First-principles data

According to r2SCAN meta-GGA, a Bi substitutional on Al in rhombohedral AlLaO₃ has a Bader charge of the Bi atom (defect charge +2) of 2.72 e and a Bader charge of the Bi atom (defect charge 0) of 1.94 e.